{"formula": "4H-SiC", "sg": "P63mc", "case": "vacancy of Si next to interstitial H, in its lowest form at each charge", "xc": "DD-r²SCAN", "remark": "not checked against measurements", "relaxation volume (charge -2, Fermi level at the valence band top) [Å³]": 4.1, "relaxation volume (charge -2, Fermi level at the conduction band bottom) [Å³]": 3.1, "slope of the formation energy with tensile biaxial strain in the (001) plane (charge -2, Fermi level at the valence band top) [meV/%]": -26, "slope of the formation energy with tensile strain under uniaxial stress along [100] (charge -2, Fermi level at the valence band top, minimum over orientations) [meV/%]": -26, "slope of the formation energy with tensile strain under uniaxial stress along [100] (charge -2, Fermi level at the valence band top, maximum over orientations) [meV/%]": 5}
{"formula": "rutile GeO2", "sg": "P42/mnm", "case": "Fe on Ge's site, in its lowest form at each charge", "xc": "DD-r²SCAN", "remark": "not checked against measurements", "relaxation volume (charge 0) [Å³]": -1.5}
{"formula": "monoclinic HfO2", "sg": "P21/c", "case": "Mg on Hf's site next to W on Hf's site, in its lowest form at each charge", "xc": "DD-r²SCAN", "remark": "not checked against measurements", "relaxation volume (charge -2, Fermi level at the valence band top) [Å³]": 0.7, "relaxation volume (charge -2, Fermi level at the conduction band bottom) [Å³]": -1.8}
{"formula": "ZnO", "case": "interstitial Au atom, in the lowest form on its migration path", "xc": "hybrid DFT (HSE06)", "remark": "a rival form or path lies close; not checked against measurements", "relaxation volume (charge +1, Fermi level at the valence band top) [Å³]": 22.6, "relaxation volume (charge +1, Fermi level at the conduction band bottom) [Å³]": 25.2}
{"formula": "hexagonal La2O3", "case": "Al–Ge complex (Al(La)–Ge(La)), in its lowest form at each charge", "xc": "DD-r²SCAN", "remark": "not checked against measurements", "relaxation volume (charge -1, Fermi level at the valence band top) [Å³]": -9.0, "relaxation volume (charge -1, Fermi level at the conduction band bottom) [Å³]": -9.5, "slope of the formation energy with tensile biaxial strain in the (001) plane (charge -1, Fermi level at the valence band top) [meV/%]": 356, "slope of the formation energy with tensile strain under uniaxial stress along [100] (charge -1, Fermi level at the valence band top, minimum over orientations) [meV/%]": 41, "slope of the formation energy with tensile strain under uniaxial stress along [100] (charge -1, Fermi level at the valence band top, maximum over orientations) [meV/%]": 82}
{"formula": "Si2N2O", "sg": "Cmc21", "case": "Al on Si's site next to B on Si's site, in its lowest form at each charge", "xc": "DFT (r2SCAN)", "remark": "not checked against measurements", "relaxation volume (charge 0) [Å³]": -2.0}
{"formula": "zinc-blende GaP", "sg": "F-43m", "case": "Hf on Ga's site, in its lowest form at each charge", "xc": "DD-r²SCAN", "remark": "not checked against measurements", "relaxation volume (charge 0) [Å³]": 11.7, "slope of the formation energy with tensile biaxial strain in the (001) plane (charge 0, minimum over orientations) [meV/%]": -86, "slope of the formation energy with tensile biaxial strain in the (001) plane (charge 0, maximum over orientations) [meV/%]": -56, "slope of the formation energy with tensile strain under uniaxial stress along [110] (charge 0, minimum over orientations) [meV/%]": -42, "slope of the formation energy with tensile strain under uniaxial stress along [110] (charge 0, maximum over orientations) [meV/%]": -27}
{"formula": "theta-Al2O3", "case": "interstitial Au atom, in the lowest form on its migration path", "xc": "hybrid DFT (HSE06)", "remark": "a rival form or path lies close; not checked against measurements", "relaxation volume (charge +1, Fermi level at the valence band top) [Å³]": 20.1, "relaxation volume (charge +1, Fermi level at the conduction band bottom) [Å³]": 27.3}
{"formula": "Si", "case": "Te–Zn complex (Te(Si)–Zn(Si)), in its lowest form at each charge", "xc": "hybrid DFT (HSE06)", "relaxation volume (charge 0) [Å³]": 14.2, "slope of the formation energy with tensile biaxial strain in the (001) plane (charge 0) [meV/%]": -110, "slope of the formation energy with tensile strain under uniaxial stress along [110] (charge 0, minimum over orientations) [meV/%]": -57, "slope of the formation energy with tensile strain under uniaxial stress along [110] (charge 0, maximum over orientations) [meV/%]": -45}
{"formula": "alpha-quartz SiO2", "case": "C–Sn complex (C(O)–Sn(Si)), in its lowest form at each charge", "xc": "DD-r²SCAN", "remark": "not checked against measurements", "relaxation volume (charge -1, Fermi level at the valence band top) [Å³]": 26.2, "relaxation volume (charge -1, Fermi level at the conduction band bottom) [Å³]": 5.5}
{"formula": "HfZrO4", "sg": "Pc", "case": "Sr on Hf's site next to a vacancy of O, an ordered alloy, in its lowest form at each charge", "xc": "DFT (r2SCAN)", "remark": "not checked against measurements", "relaxation volume (charge -2, Fermi level at the valence band top) [Å³]": 11.3, "relaxation volume (charge -2, Fermi level at the conduction band bottom) [Å³]": 7.1, "slope of the formation energy with tensile biaxial strain in the (001) plane (charge -2, Fermi level at the valence band top) [meV/%]": -172, "slope of the formation energy with tensile strain under uniaxial stress along [100] (charge -2, Fermi level at the valence band top) [meV/%]": -13}
{"formula": "ZrB2", "sg": "P6/mmm", "case": "chlorine trapped by the zirconium vacancy, Cl next to 4 B and 2 Zr", "xc": "DFT (r2SCAN)", "remark": "rough, from a coarse k-mesh", "relaxation volume [Å³]": 5.3}